Computed values

## PdCuAu2 (P4/mmm)
DFT (r2SCAN) results
absorptive part of the interband relative permittivity at 0.5 eV: 48
absorptive part of the interband relative permittivity at 0.75 eV: 36
absorptive part of the interband relative permittivity at 1 eV: 29
absorptive part of the interband relative permittivity at 1.25 eV: 22
absorptive part of the interband relative permittivity at 1.5 eV: 16
absorptive part of the interband relative permittivity at 2 eV: 13

## Y<sub>2</sub>Au<sub>2</sub>In (P4/mbm)
DFT (r2SCAN) results
absorptive part of the interband relative permittivity at 0.5 eV: 51
absorptive part of the interband relative permittivity at 0.75 eV: 49
absorptive part of the interband relative permittivity at 1 eV: 39
absorptive part of the interband relative permittivity at 1.25 eV: 28
absorptive part of the interband relative permittivity at 1.5 eV: 23
absorptive part of the interband relative permittivity at 2 eV: 10

## Sc3MgN (Pm-3m)
DFT (r2SCAN) results
absorptive part of the interband relative permittivity at 3 eV: 16
absorptive part of the interband relative permittivity at 5 eV: 6.9

## CuTa2S4 (P3m1)
r2SCAN+rVV10 results
absorptive part of the interband relative permittivity at 3 eV: 8.3
absorptive part of the interband relative permittivity at 5 eV: 10

## Ca<sub>3</sub>Zn<sub>3</sub>Ga<sub>8</sub> (Immm)
DFT (r2SCAN) results
absorptive part of the interband relative permittivity at 3 eV: 19
absorptive part of the interband relative permittivity at 5 eV: 5.1

## Nb5Ir4Ga (P4/mmm)
DFT (r2SCAN) results
absorptive part of the interband relative permittivity at 0.5 eV: 69
absorptive part of the interband relative permittivity at 0.75 eV: 39
absorptive part of the interband relative permittivity at 1 eV: 19
absorptive part of the interband relative permittivity at 1.25 eV: 16
absorptive part of the interband relative permittivity at 1.5 eV: 16
absorptive part of the interband relative permittivity at 2 eV: 29

## MgAg<sub>2</sub>Au<sub>8</sub> (C2/m)
DFT (r2SCAN) results
absorptive part of the interband relative permittivity at 3 eV: 6.8
absorptive part of the interband relative permittivity at 5 eV: 4.3

## Ca<sub>2</sub>Rh<sub>5</sub>B<sub>2</sub>Sb (P4/mbm)
DFT (r2SCAN) results
absorptive part of the interband relative permittivity at 0.5 eV: 55
absorptive part of the interband relative permittivity at 0.75 eV: 36
absorptive part of the interband relative permittivity at 1 eV: 21
absorptive part of the interband relative permittivity at 1.25 eV: 18
absorptive part of the interband relative permittivity at 1.5 eV: 16
absorptive part of the interband relative permittivity at 2 eV: 19

## Hf4Rh12P (Im-3m)
DFT (r2SCAN) results
absorptive part of the interband relative permittivity at 3 eV: 25
absorptive part of the interband relative permittivity at 5 eV: 9.2

## CaPd<sub>12</sub>Sn<sub>3</sub> (P4/mmm)
DFT (r2SCAN) results
absorptive part of the interband relative permittivity at 0.5 eV: 40
absorptive part of the interband relative permittivity at 0.75 eV: 37
absorptive part of the interband relative permittivity at 1 eV: 62
absorptive part of the interband relative permittivity at 1.25 eV: 46
absorptive part of the interband relative permittivity at 1.5 eV: 41
absorptive part of the interband relative permittivity at 2 eV: 28

## Sr<sub>3</sub>Mg<sub>3</sub>Al<sub>8</sub> (Immm)
DFT (r2SCAN) results
absorptive part of the interband relative permittivity at 3 eV: 15
absorptive part of the interband relative permittivity at 5 eV: 3.2

## BaSr<sub>2</sub>Ni (Cmcm)
r2SCAN+rVV10 results
absorptive part of the interband relative permittivity at 0.5 eV: 50
absorptive part of the interband relative permittivity at 0.75 eV: 34
absorptive part of the interband relative permittivity at 1 eV: 25
absorptive part of the interband relative permittivity at 1.25 eV: 23
absorptive part of the interband relative permittivity at 1.5 eV: 20
absorptive part of the interband relative permittivity at 2 eV: 12

## La2Pt9Al16 (Immm)
DFT (r2SCAN) results
absorptive part of the interband relative permittivity at 3 eV: 12
absorptive part of the interband relative permittivity at 5 eV: 8.1

## Sr<sub>3</sub>Pt<sub>2</sub>P<sub>3</sub> (Cmcm)
DFT (r2SCAN) results
absorptive part of the interband relative permittivity at 3 eV: 10
absorptive part of the interband relative permittivity at 5 eV: 5.7

## NbIr (P2<sub>1</sub>/m)
DFT (r2SCAN) results
absorptive part of the interband relative permittivity at 3 eV: 26
absorptive part of the interband relative permittivity at 5 eV: 15

## Mg<sub>2</sub>Hf<sub>2</sub>Rh<sub>3</sub> (R-3m)
DFT (r2SCAN) results
absorptive part of the interband relative permittivity at 3 eV: 8.5
absorptive part of the interband relative permittivity at 5 eV: 11

## Y<sub>3</sub>Cu<sub>4</sub>B<sub>4</sub>C<sub>3</sub> (I4/mmm)
DFT (r2SCAN) results
absorptive part of the interband relative permittivity at 0.5 eV: 30
absorptive part of the interband relative permittivity at 0.75 eV: 29
absorptive part of the interband relative permittivity at 1 eV: 12
absorptive part of the interband relative permittivity at 1.25 eV: 12
absorptive part of the interband relative permittivity at 1.5 eV: 13
absorptive part of the interband relative permittivity at 2 eV: 11

## Y<sub>4</sub>GeAsTe<sub>2</sub> (P2/m)
r2SCAN+rVV10 results
absorptive part of the interband relative permittivity at 3 eV: 8.2
absorptive part of the interband relative permittivity at 5 eV: 10

## ZrPdP (P-62m)
DFT (r2SCAN) results
absorptive part of the interband relative permittivity at 0.5 eV: 53
absorptive part of the interband relative permittivity at 0.75 eV: 19
absorptive part of the interband relative permittivity at 1 eV: 17
absorptive part of the interband relative permittivity at 1.25 eV: 21
absorptive part of the interband relative permittivity at 1.5 eV: 22
absorptive part of the interband relative permittivity at 2 eV: 15

## ScRh<sub>2</sub>Zn (P4/mmm)
DFT (r2SCAN) results
absorptive part of the interband relative permittivity at 3 eV: 16
absorptive part of the interband relative permittivity at 5 eV: 12

## CaAg<sub>2</sub> (Imma)
DFT (r2SCAN) results
absorptive part of the interband relative permittivity at 0.5 eV: 65
absorptive part of the interband relative permittivity at 0.75 eV: 27
absorptive part of the interband relative permittivity at 1 eV: 16
absorptive part of the interband relative permittivity at 1.25 eV: 18
absorptive part of the interband relative permittivity at 1.5 eV: 21
absorptive part of the interband relative permittivity at 2 eV: 13

## MoMnIrGe (F-43m)
DFT (r2SCAN) results
absorptive part of the interband relative permittivity at 0.5 eV: 17
absorptive part of the interband relative permittivity at 0.75 eV: 9.0
absorptive part of the interband relative permittivity at 1 eV: 25
absorptive part of the interband relative permittivity at 1.25 eV: 17
absorptive part of the interband relative permittivity at 1.5 eV: 16
absorptive part of the interband relative permittivity at 2 eV: 24

## Pu<sub>3</sub>BiH<sub>3</sub> (Pm-3n)
DFT (r2SCAN) results
absorptive part of the interband relative permittivity at 0.5 eV: 20
absorptive part of the interband relative permittivity at 0.75 eV: 25
absorptive part of the interband relative permittivity at 1 eV: 18
absorptive part of the interband relative permittivity at 1.25 eV: 16
absorptive part of the interband relative permittivity at 1.5 eV: 14
absorptive part of the interband relative permittivity at 2 eV: 7.3

## TiAg<sub>2</sub> (P4/nmm)
DFT (r2SCAN) results
absorptive part of the interband relative permittivity at 3 eV: 7.1
absorptive part of the interband relative permittivity at 5 eV: 4.8